1. WN (tungsten mononitride) (space group Pm-3m, #221), Cl diffusing interstitially, in its equilibrium configuration Cl kicks out a host N atom and occupies its site: r2SCAN+rVV10 on rescaled r2SCAN geometries (remark: not checked against measurements; the lowest interstitial has a host atom off its site, which may take a high barrier to reach; in the undisturbed crystal it would dissolve less, bind to vacancies much more strongly and perhaps move faster; a lower path may have been missed) migration barrier for 3D diffusion without ZPE correction 5.59 eV, Em for 3D diffusion (incl. r2SCAN ZPE) 5.57 eV
2. PtAl2 (space group Fm-3m), C migration by the interstitial mechanism, at rest C takes a site of Pt and pushes that atom out: r2SCAN+rVV10 on rescaled r2SCAN geometries (remark: not checked against measurements; the lowest interstitial has a host atom off its site, which may take a high barrier to reach; in the undisturbed crystal it would dissolve less, bind to vacancies more strongly and perhaps move faster) migration barrier for 3D diffusion without ZPE correction 1.63 eV, Em for 3D diffusion (incl. r2SCAN ZPE) 1.63 eV
3. Ta2N (space group P-31m), He migration by the interstitial mechanism: PBEsol on rescaled r2SCAN geometries (remark: not checked against measurements; reaching this path from the most stable site may cost more) migration barrier for 3D diffusion without ZPE correction 0.68 eV, Em for 3D diffusion (incl. r2SCAN ZPE) 0.66 eV
4. CoSi2 (cobalt disilicide) (space group Fm-3m, #225), H diffusing interstitially: r2SCAN (remark: not checked against measurements) migration barrier for 3D diffusion without ZPE correction 0.17 eV, ZPE-corrected migration barrier for 3D diffusion 0.14 eV
5. Pt (platinum) (space group Fm-3m, #225), P diffusing interstitially: r2SCAN (remark: not checked against measurements; run without spin, though r2SCAN would give the crystal moments; the small cell strains the saddle, raising its energy) migration barrier for 3D diffusion without ZPE correction 1.12 eV, ZPE-corrected migration barrier for 3D diffusion 1.11 eV
6. Ni2Al3 (space group P-3m1), Br migration by the interstitial mechanism, at rest Br takes a site of Ni and pushes that atom out: r2SCAN+rVV10 on rescaled r2SCAN geometries (remark: not checked against measurements; the lowest interstitial has a host atom off its site, which may take a high barrier to reach; reaching this path from the most stable site may cost more) migration barrier for 3D diffusion without ZPE correction 2.85 eV, Em for 3D diffusion (incl. r2SCAN ZPE) 2.84 eV
7. Ti2N (dititanium nitride) (space group P4_2/mnm, #136), P diffusing interstitially, in its equilibrium configuration P kicks out a host N atom and occupies its site: PBEsol on rescaled r2SCAN geometries (remark: not checked against measurements; the lowest interstitial has a host atom off its site, which may take a high barrier to reach; in the undisturbed crystal it would dissolve less, bind to vacancies more strongly and perhaps move faster; a lower path may have been missed; reaching this path from the most stable site may cost more) migration barrier for 3D diffusion without ZPE correction 2.83 eV, Em for 3D diffusion (incl. r2SCAN ZPE) 2.81 eV
8. Co (space group Fm-3m), He migration by the interstitial mechanism, ferromagnetic: RPBE (remark: not checked against measurements) migration barrier for 3D diffusion without ZPE correction 0.26 eV, ZPE-corrected migration barrier for 3D diffusion 0.22 eV